First-principles data

r2SCAN+rVV10 gives a tetragonal-phase (P4mm) PbTiO₃ (001) capacitor with a SrO-ended SrRuO₃(001) lower electrode and an Al(001) upper electrode, shorted (17 cation planes with TiO₂ terminal layers, cubic perovskite SrRuO₃ plus fcc Al taking the film's in-plane lattice constant, abrupt single-domain, P down, numbering from the interface with negative polarization bound charge) (remark: not checked against measurements; an electrode reconstructed) a polar cation–anion off-centring along the film normal in cation layer 13 of 0.31 Å, a polar cation–anion off-centring along the film normal in cation layer 14 of 0.40 Å, a polar cation–anion off-centring along the film normal in cation layer 15 of 0.28 Å, a polar cation–anion off-centring along the film normal in cation layer 16 of 0.34 Å and a polar cation–anion off-centring along the film normal in cation layer 17 of 0.21 Å.

r2SCAN+rVV10 gives tetragonal (P4mm) BaTiO₃(001) sandwiched between short-circuited Pt(001) electrodes (17 cation planes thick, ending in BaO, fcc Pt strained to fit the film, abrupt single-domain model, with Ca in place of all the outermost cations at its top interface, polarized away from the top interface, reached by spontaneous reversal from the opposite polarity, planes counted from the interface that the polarization points away from) (remark: not checked against measurements) a polar cation–anion off-centring along the film normal in cation layer 13 of 0.14 Å, a polar cation–anion off-centring along the film normal in cation layer 14 of 0.15 Å, a polar cation–anion off-centring along the film normal in cation layer 15 of 0.14 Å, a polar cation–anion off-centring along the film normal in cation layer 16 of 0.14 Å and a polar cation–anion off-centring along the film normal in cation layer 17 of 0.16 Å.